First-principles data

Ir-Rh compound IrRh<sub>4</sub> (R-3m, #166) by PET-OMAD-S (machine-learned potential) => minimum optical phonon frequency ω<sub>min</sub> at the Γ point (imaginary modes negative) 84.84 cm^-1
nine-layer rhombohedral BaRuO<sub>3</sub>, sulfur incorporated on the oxygen sublattice (S<sub>O</sub>) (site 2 of 2), 1/18 substitution by WC => density of states within about 0.4 eV of the Fermi energy 0.606 states/eV per atom
CdZn3S3Te (R3m), neutral Cd-on-Zn antisite, 32-atom cell by HSE06 hybrid DFT => calculated widest band gap in the vicinity of the Fermi level 1.957 eV, calculated E<sub>gap</sub> (HOMO-LUMO) 1.957 eV
TiSi<sub>2</sub>C<sub>3</sub> (P3m1, #156), neutral hydrogen interstitial defect (H<sub>i</sub>), 54-atom cell, chemical potentials of the pure elements by MACE-MPA-0 (machine-learned potential) => energy of formation -0.09 eV
Ca-La-Co compound CaLaCo<sub>4</sub> (F-43m, #216), tantalum incorporated on the calcium sublattice (Ta<sub>Ca</sub>), 1/4 substitution by DFT (PBEsol) => lattice constant a 7.053 Å, mean dopant-site bond length (CN = 16) 2.865 Å, change in cell volume per atom -2.165 %
Ti-V-Mo-Pt compound TiVMoPt (F-43m, #216), (1 1 0) surface, t<sub>film</sub> = 4.3 Å by PET-MAD-S 1.6 (machine-learned potential) => specific surface energy 2.41 J/m²
rhodium zinc antimonide RhZnSb (F-43m, #216), (1 1 0) surface, t<sub>film</sub> = 8.6 Å by DFT-LDA (remark: doubtful: it includes the strain energy of another functional's geometry) => specific surface energy 1.16 J/m²
TeSe<sub>3</sub>O<sub>8</sub> (C2, #5) by DFT (PBEsol) => average high-frequency dielectric constant 5.522, directionally averaged long-wavelength refractive index 2.350
Ba-Ag-Sn compound BaAg<sub>2</sub>Sn<sub>2</sub> (I4/mmm, #139), lanthanum incorporated on the barium sublattice (La<sub>Ba</sub>), 1/5 substitution by HSEsol => density of states within about 0.4 eV of the Fermi energy 0.312 states/eV per atom
TbTl3 (Pm-3m) by r2SCAN meta-GGA (remark: not the ground state) => density of states within about 0.4 eV of the Fermi energy 2.495 states/eV per atom, near-E<sub>F</sub> spin polarization -82.75 %, highest spin magnetic moment among all atomic sites 5.848 μ_B
calcium platinum germanide CaPtGe (Imm2, #44), aluminum incorporated on the platinum sublattice (Al<sub>Pt</sub>), 1/8 substitution by r²SCAN+SOC => density of states within about 0.4 eV of the Fermi energy 0.290 states/eV per atom
ZrNbAl4 (F-43m) by DFT (PBEsol) => density of states within about 0.4 eV of the Fermi energy 0.424 states/eV per atom
Nb-Rh-Cu-In compound NbRhCuIn (F-43m, #216), hafnium incorporated on the niobium sublattice (Hf<sub>Nb</sub>), 1/8 substitution by HSE06 hybrid DFT (remark: doubtful: it includes the strain energy of another functional's geometry) => substitution energy E<sub>sub</sub> -0.73 eV
clinoenstatite-type MgGeO<sub>3</sub>, boron incorporated on the germanium sublattice (B<sub>Ge</sub>), 25% B doping by DFT-LDA => net spin magnetic moment per cell 1 μ_B, highest spin magnetic moment among all atomic sites 0.730 μ_B
hafnium tin platinum selenide HfSnPtSe<sub>6</sub> (R3, #146), isolated sheet, 1 layer thick by SOGGA => direction-averaged hole mass m<sub>h</sub> (harmonic mean) 0.322 m₀
ordered Cs<sub>1.5</sub>K<sub>0.5</sub>TeCl<sub>4</sub>I<sub>2</sub> (P-4m2, #115) by HSE06 hybrid DFT (remark: doubtful: it includes the strain energy of another functional's geometry) => mixing enthalpy with respect to I4/mmm Cs<sub>2</sub>TeCl<sub>4</sub>I<sub>2</sub> and I4/mmm K<sub>2</sub>TeCl<sub>4</sub>I<sub>2</sub> 1.423 meV/atom
SrSi2-type BaSi<sub>2</sub> by HSE06 hybrid DFT => calculated energy band gap 0.38 eV [experiment: BaSi2 (Pnma): band gap = 1.3 eV]
Li<sub>2</sub>TlAsI<sub>6</sub>, thin (11-20)-oriented layer, slab thickness of about 11 Å, indexed in the ordered cell, I atoms nearest the surface replaced with Cl by HSE06 hybrid DFT (remark: doubtful: a label or description may not fit the structure that was computed) => valence band maximum below the vacuum level 6.56 eV
Hf-Rh-Co compound HfRh<sub>2</sub>Co (P4/mmm, #123), neutral cobalt-on-hafnium antisite (Co<sub>Hf</sub>), 32-atom cell, chemical potentials of the pure elements by r2SCAN meta-GGA => energy of formation 3.08 eV
lanthanum silver silicide La<sub>2</sub>AgSi, thin (010)-oriented layer, slab thickness of about 9 Å, indexed in the ordered cell, Ag atoms nearest the surface replaced with Li by r2SCAN meta-GGA => electron work function 2.78 eV
La<sub>8</sub>As<sub>3</sub>P<sub>3</sub>N (R-3m, #166), neutral phosphorus vacancy (V<sub>P</sub>), 30-atom simulation cell by r2SCAN meta-GGA => density of states within about 0.4 eV of the Fermi energy 0.645 states/eV per atom
Sb<sub>8</sub>Te<sub>3</sub> (C2/m, #12), iodine incorporated on the tellurium sublattice (I<sub>Te</sub>) (6-fold site), 1/9 substitution by optB86b-vdW => density of states within about 0.4 eV of the Fermi energy 0.333 states/eV per atom
AgP2F12, sheet by r²SCAN+SOC (remark: doubtful: the average over energy may be far from the value at the Fermi level itself, and can even change the other way) => density of states within about 0.4 eV of the Fermi energy 0.193 states/eV per atom
MgFeC<sub>2</sub>O<sub>6</sub> (R-3, #148), cadmium incorporated on the iron sublattice (Cd<sub>Fe</sub>), 1/4 substitution by MS1 => density of states within about 0.4 eV of the Fermi energy 0.004 states/eV per atom, net spin magnetic moment per cell 12 μ_B, highest spin magnetic moment among all atomic sites 3.690 μ_B